crystal & symmetry & method & result \\
\hline
tetragonal KMn$_2$S$_2$ & I4/mmm & DFT-PBEsol & calculated band gap 0.00 eV \\
Cu4MnTe3Se & Cm & DFT-r2SCAN & net moment 0.37 μB/atom \\
tetragonal Cr$_5$Re$_2$ & I4/mmm & DFT-PBEsol & energy of formation 0.04 eV/atom \\
monoclinic ScBN$_2$ & P2$_1$/m & SOGGA & density of states within about 0.2 eV of the Fermi level 0.355 states/eV per atom \\